DFT results

PBE0-D3(BJ)//ωB97X-D3(BJ) gives the gas-phase dissociative ionization e⁻ + 4-MeOC6H4NH2 → C7H8NO (SMILES COc1ccc([NH])cc1) + H⁺ + 2 e⁻ (parent molecule: 4-methoxyaniline) a reaction threshold energy from thermochemistry at 0 K of 17.25 eV.

scalar-relativistic PBE0 gives a free pair of neutral phosphorus and titanium atoms (lowest electronic state found, relative to the separated-atom limit) (remark: not checked against measurements) an energy relative to the separated atoms at R = 1.6 Å of 2.072 eV, an energy relative to the separated atoms at R = 1.8 Å of -1.516 eV and an energy relative to the separated atoms at R = 2 Å of -2.572 eV.